Computed values

montroydite (HgO), sheared by +3.38% between the [100] and [001] axes; HSE06+BSE; binding energy of the lowest direct exciton: 0.526 eV
fluorite-type CoSi₂, under biaxial strain of +1% in the (111) plane; r²SCAN; resistivity times mean free path, ρλ (in the basal plane): 9.425 10⁻¹⁶ Ω m²; resistivity times mean free path, ρλ (along c): 9.344 10⁻¹⁶ Ω m²; energy relative to the unstrained cell: 2.910 meV/atom; mean in-plane stress, positive in tension: 3.691 GPa
cubic Sr₃GeO (Pm3̄m, cubic), fixed Ca₃GeO cell; HSE; density of states within about 0.2 eV of the Fermi level: 0.017 states/eV per atom
MnIrCoGe (F-43m), at 3 GPa; WC; net magnetic moment: 1.25 μB/atom
CdHgZn2S4 (Cm), -1.5% uniaxial strain along [010]; GW (G₀W₀@HSE06); calculated smallest direct gap: 2.298 eV
orthorhombic Sc₃Se (scandium selenide) (Cmcm, orthorhombic); GGA-PBEsol (remark: without LO-TO splitting); highest zone-center phonon frequency: 260 cm-1
NbRuN2 (Pmc21); r²SCAN; density: 7.679 g/cm³; mean distance to the nearest neighbour: 2.087 Å; lattice constant a: 2.785 Å; lattice constant b: 6.509 Å; lattice constant c: 5.297 Å; mean distance from the Ru site to its 6 nearest neighbours: 2.300 Å
monoclinic ordered SrTa₀.₅Nb₀.₅F₇ (Pm, monoclinic), under biaxial strain of -1.5% in the (001) plane; GGA-PBEsol; lowest optical phonon at the zone centre (negative if imaginary): 47.82 cm⁻¹; mean electronic relative permittivity: 2.580; long-wavelength refractive index (mean over directions): 1.606